DFT results

tetragonal K4Mg4As2BiSb [I4mm, no. 107] was studied in LDA, where its theoretical E_gap equals 0.89 eV.
Mo2AlC [R3m] was studied in HISS, where its theoretical E_gap equals 0.00 eV.
Within HSEsol, Mg3Cd5Si4 [P-43m] is found to have a theoretical E_gap of 0.00 eV.
A (10-10)-oriented surface of trigonal Sr2Ni3 [P-3m1, no. 164] (slab thickness = 3.5 Å) was studied in HSE03, where its theoretical E_gap equals 0.00 eV.